First-principles data

C54 titanium disilicide, (010)-oriented surface, 4.1 Å thick layer by DFT-PBE -> density of states within about 0.2 eV of the Fermi energy 0.743 states/eV per atom
WSeTe (P-3m1), sheet, 2 layers by HSE06@PBE -> electron affinity χ 3.00 eV
GeSiO4 (P-421m), neutral Si vacancy, 24-atom cell, from the pure elements by vdW-DF-C09 (remark: doubtful: it includes the strain energy of another functional's geometry) -> formation energy E_f 14.05 eV
In3B2AlSb6 (P2), Ge substituting for Sb (next to 1 B), 1 in 12 by SevenNet-0 (machine-learned potential) -> substitutional energy 0.14 eV
HP3-silicon disulfide, (110)-oriented surface, 9.5 Å thick layer by MACE-MPA-0 (machine-learned potential) -> surface energy γ 0.47 J/m²
LiO4Br, Cl_Br in a sheet, 1 out of 4 by DFT-HSE06 -> calculated widest band gap in the vicinity of the Fermi level 5.481 eV, calculated HOMO-LUMO gap 5.481 eV
BiSbTe3 (R3m), sheet, 2 layers by MACE-MPA-0+D3(BJ) (machine-learned potential) -> energy of cleavage 0.50 J/m²
PtTe2 (platinum ditelluride) (P-3m1, trigonal) by DFT-r2SCAN -> length of lattice vector a 4.045 Å, unit-cell parameter c 5.516 Å [observed: a = 4.01, c = 5.2 Å (CdI2 type (C6))]
In2GaTe4 (P3m1), sheet, 2 layers by PBE+D3(BJ) (remark: doubtful) -> work function φ 4.02 eV
NbSiC2 (R3m), (11-20) surface, 9.6 Å film by DFT-PBE -> density of states within about 0.2 eV of the Fermi energy 0.316 states/eV per atom
δ-molybdenum mononitride (P63mc, hexagonal), S_N (site 2 of 2), doped with 12.5% sulfur by DFT-PBEsol -> length of lattice vector a 5.769 Å, unit-cell parameter c 5.750 Å, average nearest-neighbor distance at the 6-coordinate dopant site 2.327 Å, relative change in mean atomic volume 5.693 %
Ba2AlSb (Amm2, orthorhombic), (010)-oriented surface, 7.9 Å thick layer by DFT-PBE -> density of states within about 0.2 eV of the Fermi energy 1.009 states/eV per atom